When the ligand-exchange pathway from NbCl5 + In(CH3)3 to Nb(CH3)Cl4 + In(CH3)2Cl in the gas phase is calculated with ωB97X-D3(BJ), the Nb-C distance (new bond in the first product) is 2.14 Å, the Nb-C Mayer bond order (new bond in the first product) is 1.13, the Hirshfeld charge on the Nb in the first product is 0.75 e, the In-Cl distance (new bond in the second product) is 2.36 Å, the In-Cl Mayer bond order (new bond in the second product) is 0.92 and the Hirshfeld charge on the In in the second product is 0.62 e.